Relaxed structures from a DFT study of these cases, among others:
- a bilayer of GaSe-type Ga2SSe (Se-Ga-Ga-S from the bottom) on PtSe2 in AbC AbbA stacking; sites lettered from the bottom, anions in capitals, strained to a common lattice
- a bilayer of GaSe-type Ga2SSe (Se-Ga-Ga-S from the bottom) on PtSe2 in AbC BccB stacking; sites lettered from the bottom, anions in capitals, strained to a common lattice
- a bilayer of GaSe-type Ga2SSe (Se-Ga-Ga-S from the bottom) on PtSe2 midway between AbC AbbA and AbC BccB stacking; sites lettered from the bottom, anions in capitals, strained to a common lattice
- a bilayer of GaSe-type Ga2SSe (Se-Ga-Ga-S from the bottom) on PtSe2 in AbC CaaC stacking; sites lettered from the bottom, anions in capitals, strained to a common lattice
- a bilayer of GaSe-type Ga2SSe (Se-Ga-Ga-S from the bottom) on PtSe2 sliding from AbC AbbA to AbC BccB stacking; sites lettered from the bottom, anions in capitals, strained to a common lattice
- a bilayer of GaSe-type Ga2SSe (Se-Ga-Ga-S from the bottom) on PtSe2 with its upper layer shifted 1/6 of the cell's long diagonal from AbC CaaC stacking; sites lettered from the bottom, anions in capitals, strained to a common lattice
- a bilayer of GaSe-type Ga2SSe (Se-Ga-Ga-S from the bottom) on PtSe2 with its upper layer shifted 5/12 of the cell's long diagonal from AbC CaaC stacking; sites lettered from the bottom, anions in capitals, strained to a common lattice
- a bilayer of GaSe-type Ga2SSe (Se-Ga-Ga-S from the bottom) on PtSe2 with its upper layer shifted 7/12 of the cell's long diagonal from AbC CaaC stacking; sites lettered from the bottom, anions in capitals, strained to a common lattice

They can include metastable forms, forms that only their symmetry keeps from distorting, and reference structures, such as a clean host or a free molecule. Many lattices were held, and may come from another functional.

A free-standing sheet (2 Ga, 1 Pt, 1 S and 3 Se atoms), relaxed in r2SCAN+rVV10:
7
Lattice="3.1829 -1.8377 0 3.1829 1.8377 0 0 0 25" pbc="T T F"
Se 0 0 6.886
Pt 2.122 0 8.219
Se 4.244 0 9.554
Se 4.244 0 13.43
Ga 0 0 14.628
Ga 0 0 17.063
S 4.244 0 18.094

A free-standing sheet (2 Ga, 1 Pt, 1 S and 3 Se atoms), relaxed in r2SCAN+rVV10 with the layers' lateral shift held:
7
Lattice="3.1829 -1.8377 0 3.1829 1.8377 0 0 0 25" pbc="T T F"
Se 0.001 0 7.03
Pt 2.124 0 8.364
Se 4.241 0 9.696
Se 5.318 0 13.303
Ga 1.07 0 14.501
Ga 1.05 0 16.937
S 5.294 0 17.967

A free-standing sheet (2 Ga, 1 Pt, 1 S and 3 Se atoms), relaxed in r2SCAN+rVV10:
7
Lattice="3.1829 -1.8377 0 3.1829 1.8377 0 0 0 25" pbc="T T F"
Se 0 0 7.226
Pt 2.122 0 8.562
Se 4.244 0 9.891
Se 0 0 13.094
Ga 2.122 0 14.29
Ga 2.122 0 16.726
S 0 0 17.757

A free-standing sheet (2 Ga, 1 Pt, 1 S and 3 Se atoms), relaxed in r2SCAN+rVV10 with the layers' lateral shift held:
7
Lattice="3.1829 -1.8377 0 3.1829 1.8377 0 0 0 25" pbc="T T F"
Se 0 0 7.191
Pt 2.121 0 8.526
Se 4.246 0 9.856
Se 0.525 0 13.137
Ga 2.65 0 14.333
Ga 2.656 0 16.769
S 0.534 0 17.8

A free-standing sheet (2 Ga, 1 Pt, 1 S and 3 Se atoms), relaxed in r2SCAN+rVV10 with the layers' lateral shift held:
7
Lattice="3.1829 -1.8377 0 3.1829 1.8377 0 0 0 25" pbc="T T F"
Se 0 0 7.158
Pt 2.121 0 8.493
Se 4.245 0 9.825
Se 1.062 0 13.166
Ga 3.186 0 14.363
Ga 3.18 0 16.799
S 1.059 0 17.83

A free-standing sheet (2 Ga, 1 Pt, 1 S and 3 Se atoms), relaxed in r2SCAN+rVV10 with the layers' lateral shift held:
7
Lattice="3.1829 -1.8377 0 3.1829 1.8377 0 0 0 25" pbc="T T F"
Se 0.001 0 7.179
Pt 2.122 0 8.513
Se 4.243 0 9.845
Se 1.598 0 13.145
Ga 3.72 0 14.342
Ga 3.706 0 16.778
S 1.585 0 17.809

A free-standing sheet (2 Ga, 1 Pt, 1 S and 3 Se atoms), relaxed in r2SCAN+rVV10:
7
Lattice="3.1829 -1.8377 0 3.1829 1.8377 0 0 0 25" pbc="T T F"
Se 0 0 7.199
Pt 2.122 0 8.533
Se 4.244 0 9.865
Se 2.122 0 13.113
Ga 4.244 0 14.311
Ga 4.244 0 16.747
S 2.122 0 17.777

A free-standing sheet (2 Ga, 1 Pt, 1 S and 3 Se atoms), relaxed in r2SCAN+rVV10 with the layers' lateral shift held:
7
Lattice="3.1829 -1.8377 0 3.1829 1.8377 0 0 0 25" pbc="T T F"
Se 6.365 0 7.033
Pt 2.121 0 8.367
Se 4.246 0 9.7
Se 3.168 0 13.3
Ga 5.293 0 14.498
Ga 5.318 0 16.934
S 3.196 0 17.965

A free-standing sheet (2 Ga, 1 Pt, 1 S and 3 Se atoms), relaxed in rev-vdW-DF2:
7
Lattice="3.2064 -1.8512 0 3.2064 1.8512 0 0 0 25" pbc="T T F"
Se 0 0 6.913
Pt 2.138 0 8.25
Se 4.275 0 9.587
Se 4.275 0 13.361
Ga 0 0 14.583
Ga 0 0 17.036
S 4.275 0 18.082

A free-standing sheet (2 Ga, 1 Pt, 1 S and 3 Se atoms), relaxed in rev-vdW-DF2 with the layers' lateral shift held:
7
Lattice="3.2064 -1.8512 0 3.2064 1.8512 0 0 0 25" pbc="T T F"
Se 0.001 0 7.055
Pt 2.14 0 8.393
Se 4.272 0 9.729
Se 5.357 0 13.235
Ga 1.077 0 14.456
Ga 1.059 0 16.91
S 5.333 0 17.956

A free-standing sheet (2 Ga, 1 Pt, 1 S and 3 Se atoms), relaxed in rev-vdW-DF2:
7
Lattice="3.2064 -1.8512 0 3.2064 1.8512 0 0 0 25" pbc="T T F"
Se 0 0 7.288
Pt 2.138 0 8.63
Se 4.275 0 9.96
Se 0 0 12.996
Ga 2.138 0 14.216
Ga 2.138 0 16.67
S 0 0 17.716

A free-standing sheet (2 Ga, 1 Pt, 1 S and 3 Se atoms), relaxed in rev-vdW-DF2 with the layers' lateral shift held:
7
Lattice="3.2064 -1.8512 0 3.2064 1.8512 0 0 0 25" pbc="T T F"
Se 0 0 7.239
Pt 2.136 0 8.58
Se 4.277 0 9.912
Se 0.527 0 13.049
Ga 2.669 0 14.27
Ga 2.677 0 16.724
S 0.539 0 17.77

A free-standing sheet (2 Ga, 1 Pt, 1 S and 3 Se atoms), relaxed in rev-vdW-DF2 with the layers' lateral shift held:
7
Lattice="3.2064 -1.8512 0 3.2064 1.8512 0 0 0 25" pbc="T T F"
Se 0 0 7.189
Pt 2.136 0 8.529
Se 4.276 0 9.863
Se 1.068 0 13.092
Ga 3.208 0 14.313
Ga 3.206 0 16.767
S 1.068 0 17.813

A free-standing sheet (2 Ga, 1 Pt, 1 S and 3 Se atoms), relaxed in rev-vdW-DF2 with the layers' lateral shift held:
7
Lattice="3.2064 -1.8512 0 3.2064 1.8512 0 0 0 25" pbc="T T F"
Se 0.001 0 7.201
Pt 2.137 0 8.54
Se 4.275 0 9.875
Se 1.608 0 13.077
Ga 3.746 0 14.299
Ga 3.736 0 16.753
S 1.598 0 17.799

A free-standing sheet (2 Ga, 1 Pt, 1 S and 3 Se atoms), relaxed in rev-vdW-DF2:
7
Lattice="3.2064 -1.8512 0 3.2064 1.8512 0 0 0 25" pbc="T T F"
Se 0 0 7.219
Pt 2.138 0 8.558
Se 4.275 0 9.894
Se 2.138 0 13.046
Ga 4.275 0 14.268
Ga 4.275 0 16.722
S 2.138 0 17.768

A free-standing sheet (2 Ga, 1 Pt, 1 S and 3 Se atoms), relaxed in rev-vdW-DF2 with the layers' lateral shift held:
7
Lattice="3.2064 -1.8512 0 3.2064 1.8512 0 0 0 25" pbc="T T F"
Se 6.412 0 7.053
Pt 2.136 0 8.391
Se 4.278 0 9.727
Se 3.193 0 13.236
Ga 5.334 0 14.458
Ga 5.356 0 16.911
S 3.218 0 17.958

A free-standing sheet (2 Ga, 1 Pt, 1 S and 3 Se atoms), relaxed in optB86b-vdW:
7
Lattice="3.2011 -1.8482 0 3.2011 1.8482 0 0 0 25" pbc="T T F"
Se 0 0 6.915
Pt 2.134 0 8.255
Se 4.268 0 9.595
Se 4.268 0 13.361
Ga 0 0 14.584
Ga 0 0 17.033
S 4.268 0 18.08

A free-standing sheet (2 Ga, 1 Pt, 1 S and 3 Se atoms), relaxed in optB86b-vdW with the layers' lateral shift held:
7
Lattice="3.2011 -1.8482 0 3.2011 1.8482 0 0 0 25" pbc="T T F"
Se 0.001 0 7.054
Pt 2.136 0 8.395
Se 4.265 0 9.733
Se 5.349 0 13.237
Ga 1.076 0 14.46
Ga 1.056 0 16.909
S 5.324 0 17.957

A free-standing sheet (2 Ga, 1 Pt, 1 S and 3 Se atoms), relaxed in optB86b-vdW:
7
Lattice="3.2011 -1.8482 0 3.2011 1.8482 0 0 0 25" pbc="T T F"
Se 0 0 7.279
Pt 2.134 0 8.623
Se 4.268 0 9.956
Se 0 0 13.005
Ga 2.134 0 14.226
Ga 2.134 0 16.677
S 0 0 17.724

A free-standing sheet (2 Ga, 1 Pt, 1 S and 3 Se atoms), relaxed in optB86b-vdW with the layers' lateral shift held:
7
Lattice="3.2011 -1.8482 0 3.2011 1.8482 0 0 0 25" pbc="T T F"
Se 0 0 7.233
Pt 2.133 0 8.577
Se 4.27 0 9.911
Se 0.526 0 13.056
Ga 2.665 0 14.277
Ga 2.672 0 16.727
S 0.539 0 17.775

A free-standing sheet (2 Ga, 1 Pt, 1 S and 3 Se atoms), relaxed in optB86b-vdW with the layers' lateral shift held:
7
Lattice="3.2011 -1.8482 0 3.2011 1.8482 0 0 0 25" pbc="T T F"
Se 0 0 7.187
Pt 2.133 0 8.528
Se 4.269 0 9.865
Se 1.066 0 13.096
Ga 3.203 0 14.319
Ga 3.2 0 16.769
S 1.066 0 17.816

A free-standing sheet (2 Ga, 1 Pt, 1 S and 3 Se atoms), relaxed in optB86b-vdW with the layers' lateral shift held:
7
Lattice="3.2011 -1.8482 0 3.2011 1.8482 0 0 0 25" pbc="T T F"
Se 0.001 0 7.198
Pt 2.134 0 8.539
Se 4.268 0 9.877
Se 1.606 0 13.082
Ga 3.74 0 14.305
Ga 3.73 0 16.754
S 1.595 0 17.802

A free-standing sheet (2 Ga, 1 Pt, 1 S and 3 Se atoms), relaxed in optB86b-vdW:
7
Lattice="3.2011 -1.8482 0 3.2011 1.8482 0 0 0 25" pbc="T T F"
Se 0 0 7.218
Pt 2.134 0 8.559
Se 4.268 0 9.897
Se 2.134 0 13.049
Ga 4.268 0 14.273
Ga 4.268 0 16.723
S 2.134 0 17.77

A free-standing sheet (2 Ga, 1 Pt, 1 S and 3 Se atoms), relaxed in optB86b-vdW with the layers' lateral shift held:
7
Lattice="3.2011 -1.8482 0 3.2011 1.8482 0 0 0 25" pbc="T T F"
Se 6.401 0 7.053
Pt 2.133 0 8.393
Se 4.271 0 9.732
Se 3.187 0 13.238
Ga 5.325 0 14.461
Ga 5.347 0 16.91
S 3.214 0 17.958

A free-standing sheet (2 Ga, 1 Pt, 1 S and 3 Se atoms), relaxed in LDA:
7
Lattice="3.1591 -1.8239 0 3.1591 1.8239 0 0 0 25" pbc="T T F"
Se 0 0 7.004
Pt 2.106 0 8.318
Se 4.212 0 9.633
Se 4.212 0 13.365
Ga 0 0 14.562
Ga 0 0 16.97
S 4.212 0 17.997

A free-standing sheet (2 Ga, 1 Pt, 1 S and 3 Se atoms), relaxed in LDA with the layers' lateral shift held:
7
Lattice="3.1591 -1.8239 0 3.1591 1.8239 0 0 0 25" pbc="T T F"
Se 0 0 7.154
Pt 2.108 0 8.47
Se 4.21 0 9.783
Se 5.274 0 13.232
Ga 1.058 0 14.43
Ga 1.046 0 16.838
S 5.258 0 17.865

A free-standing sheet (2 Ga, 1 Pt, 1 S and 3 Se atoms), relaxed in LDA:
7
Lattice="3.1591 -1.8239 0 3.1591 1.8239 0 0 0 25" pbc="T T F"
Se 0 0 7.446
Pt 2.106 0 8.767
Se 4.212 0 10.074
Se 0 0 12.95
Ga 2.106 0 14.147
Ga 2.106 0 16.557
S 0 0 17.583

A free-standing sheet (2 Ga, 1 Pt, 1 S and 3 Se atoms), relaxed in LDA with the layers' lateral shift held:
7
Lattice="3.1591 -1.8239 0 3.1591 1.8239 0 0 0 25" pbc="T T F"
Se 0 0 7.377
Pt 2.104 0 8.696
Se 4.214 0 10.005
Se 0.519 0 13.019
Ga 2.63 0 14.216
Ga 2.637 0 16.626
S 0.531 0 17.652

A free-standing sheet (2 Ga, 1 Pt, 1 S and 3 Se atoms), relaxed in LDA with the layers' lateral shift held:
7
Lattice="3.1591 -1.8239 0 3.1591 1.8239 0 0 0 25" pbc="T T F"
Se 0.001 0 7.316
Pt 2.105 0 8.633
Se 4.213 0 9.946
Se 1.053 0 13.069
Ga 3.162 0 14.268
Ga 3.158 0 16.677
S 1.052 0 17.703

A free-standing sheet (2 Ga, 1 Pt, 1 S and 3 Se atoms), relaxed in LDA with the layers' lateral shift held:
7
Lattice="3.1591 -1.8239 0 3.1591 1.8239 0 0 0 25" pbc="T T F"
Se 0.001 0 7.33
Pt 2.106 0 8.647
Se 4.212 0 9.96
Se 1.585 0 13.053
Ga 3.691 0 14.252
Ga 3.68 0 16.661
S 1.574 0 17.688

A free-standing sheet (2 Ga, 1 Pt, 1 S and 3 Se atoms), relaxed in LDA:
7
Lattice="3.1591 -1.8239 0 3.1591 1.8239 0 0 0 25" pbc="T T F"
Se 0 0 7.353
Pt 2.106 0 8.669
Se 4.212 0 9.983
Se 2.106 0 13.018
Ga 4.212 0 14.218
Ga 4.212 0 16.628
S 2.106 0 17.654

A free-standing sheet (2 Ga, 1 Pt, 1 S and 3 Se atoms), relaxed in LDA with the layers' lateral shift held:
7
Lattice="3.1591 -1.8239 0 3.1591 1.8239 0 0 0 25" pbc="T T F"
Se 0 0 7.156
Pt 2.105 0 8.471
Se 4.214 0 9.786
Se 3.149 0 13.23
Ga 5.258 0 14.429
Ga 5.274 0 16.837
S 3.168 0 17.864

A free-standing sheet (2 Ga, 1 Pt, 1 S and 3 Se atoms), relaxed in r2SCAN+rVV10 with the layers' lateral shift held:
7
Lattice="3.1829 -1.8377 0 3.1829 1.8377 0 0 0 25" pbc="T T F"
Se 3.183 1.836 7.102
Pt 2.121 -0.002 8.437
Se 4.244 0.003 9.769
Se 1.062 0.445 13.218
Ga 3.186 0.451 14.416
Ga 3.181 0.471 16.852
S 1.059 0.471 17.882
